Crystal, Symmetry, Case, Theory, Remark, Axial ⁹¹Zr hyperfine coupling b (A∥ = a + 2b) [MHz]
HfZrO4 (HZO), Pc, "point defect Sc_Hf, polar orthorhombic phase, Hf and Zr in alternate (001) planes, charge +1, spin 1, about C1 symmetry, nucleus: Zr with 7 O at 2.10 to 2.24 Å, 2.16 Å from the atom with the most spin", DD-PBE0 on HSE06 geometries, "a lower, rearranged state exists; the isotropic part lacks core polarization", 0.27
monoclinic zirconia, -, "C_O–C_O, charge -1, spin 1/2, on the O site with 4 Zr at a mean 2.21 Å and the O site with 3 Zr at a mean 2.09 Å, about C1 symmetry, nucleus: Zr with 6 O at 2.11 to 2.21 Å and 1 C at 2.41 Å, 2.95 Å from the atom with the most spin", r2SCAN on HSE06 geometries, "hardly checked against measurements for such a metal; this charge is never the stable one; the orbital term is left out, and may be large; the isotropic part lacks core polarization; in a test radical the isotropic part was over 25% off the all-electron value", -5.90
monoclinic hafnium oxide, -, "Zr_Hf–N_i, charge 0, spin 1/2, about C1 symmetry, nucleus: Zr with 7 O at 2.05 to 2.32 Å and 1 N at 2.73 Å, part of the defect, 2.73 Å from the atom with the most spin", HSE06, this charge is never the stable one; the isotropic part lacks core polarization, -0.69